Simulation summary

compound	space group	case	functional	remark	result
4H-carborundum	#186	P–N complex ($\mathrm{P_{Si}}$–$\mathrm{N_{i}}$), lowest-energy configuration for each charge state	r2SCAN	not checked against measurements	lowest principal value of the elastic dipole (positive if it expands the crystal) (charge 0) -1.6 eV; middle principal value of the elastic dipole (positive if it expands the crystal) (charge 0) 3.0 eV; highest principal value of the elastic dipole (positive if it expands the crystal) (charge 0) 34.1 eV
gallium(III) nitride (GaN)	-	Ca–Cd complex ($\mathrm{Ca_{Ga}}$–$\mathrm{Cd_{Ga}}$), lowest-energy configuration for each charge state	HSEsol	the spin is unsure; not checked against measurements	lowest principal value of the elastic dipole (positive if it expands the crystal) (charge 0) 18.7 eV; middle principal value of the elastic dipole (positive if it expands the crystal) (charge 0) 27.4 eV; highest principal value of the elastic dipole (positive if it expands the crystal) (charge 0) 27.9 eV
m-hafnium dioxide	-	N–Sr complex ($\mathrm{N_{O}}$–$\mathrm{Sr_{Hf}}$), lowest-energy configuration for each charge state	HSE06	the supercell may bias an open shell's anisotropy; not checked against measurements	lowest principal value of the elastic dipole (positive if it expands the crystal) (charge +2, Fermi level at the valence band top) 12.2 eV; middle principal value of the elastic dipole (positive if it expands the crystal) (charge +2, Fermi level at the valence band top) 20.1 eV; highest principal value of the elastic dipole (positive if it expands the crystal) (charge +2, Fermi level at the valence band top) 22.4 eV
aluminium nitride (AlN)	-	Ga–Hf complex ($\mathrm{Ga_{Al}}$–$\mathrm{Hf_{Al}}$), lowest-energy configuration for each charge state	DD-r2SCAN	not checked against measurements	lowest principal value of the elastic dipole (positive if it expands the crystal) (charge 0) 14.5 eV; middle principal value of the elastic dipole (positive if it expands the crystal) (charge 0) 15.8 eV; highest principal value of the elastic dipole (positive if it expands the crystal) (charge 0) 17.1 eV
ordered Hf$_{0.5}$Zr$_{0.5}$O$_{2}$	#7	Sr–vacancy complex ($\mathrm{Sr_{Hf}}$–$\mathrm{V_{O}}$), ordered phase of the alloy, minimum-energy defect configuration at each q	r2SCAN	not checked against measurements	lowest principal value of the elastic dipole (positive if it expands the crystal) (charge 0) 9.4 eV; middle principal value of the elastic dipole (positive if it expands the crystal) (charge 0) 11.6 eV; highest principal value of the elastic dipole (positive if it expands the crystal) (charge 0) 16.0 eV
alpha-aluminium oxide	#167	Mg–Si complex ($\mathrm{Mg_{Al}}$–$\mathrm{Si_{Al}}$), lowest-energy configuration for each charge state	DD-r2SCAN	not checked against measurements	lowest principal value of the elastic dipole (positive if it expands the crystal) (charge 0) 1.3 eV; middle principal value of the elastic dipole (positive if it expands the crystal) (charge 0) 1.3 eV; highest principal value of the elastic dipole (positive if it expands the crystal) (charge 0) 1.4 eV
zinc(II) oxide (ZnO)	-	Na–S complex ($\mathrm{Na_{Zn}}$–$\mathrm{S_{O}}$), lowest-energy configuration for each charge state	DD-r2SCAN	not checked against measurements	lowest principal value of the elastic dipole (positive if it expands the crystal) (charge +3, Fermi level at the valence band top) 23.3 eV; middle principal value of the elastic dipole (positive if it expands the crystal) (charge +3, Fermi level at the valence band top) 26.3 eV; highest principal value of the elastic dipole (positive if it expands the crystal) (charge +3, Fermi level at the valence band top) 28.3 eV